Computed values

Ba3V2O7 in I4/mmm, bands: pbesol, kelvin: 600 / PBEsol+DMFT on the frontier bands at 600 K / single-axis instantaneous local moment (frontier-band DMFT): 1.01 μB